DFT results

GGA-PBEsol run on GaN, sheet finished: electron affinity = 3.05 eV